DFT results

| Compound | Space group | System | Functional | Remark | Result |
|---|---|---|---|---|---|
| CaAg2In | P6_3/mmc, no. 194 | (10-10) surface plane, 4.1 Å slab | DFT-PBEsol | doubtful | work function 3.3 eV |
| Sb4SiSe2S6 | R3m, no. 160 | - | TPSSh | - | median energy of optical transitions 4.161 eV |
| CaYCuTe3 | P21/m | (010) surface, 8.4 Å film | DFT-HSE06 | - | calculated lowest direct band-gap energy E_dir 2.099 eV |
| Nb3Ge2 | P4/mbm, no. 127 | (100) surface plane, 13.6 Å slab | DFT-r2SCAN | - | work function 4.2 eV |